DFT results

Calculations on Cu₂ZnGeTeS₃ [P1] with r2SCAN yield a mass density of 4.97 g/cm3, an energy relative to competing phases of 49 meV per atom and a cohesive energy E_c of 3.47 eV per atom.
With r2SCAN, we obtain for ThHf4C5 [R-3m] a mass density of 12.23 g/cm3, an energy relative to competing phases of 106 meV per atom, a cohesive energy E_c of 7.79 eV per atom and a N(E_F) of 0.16 per eV per atom.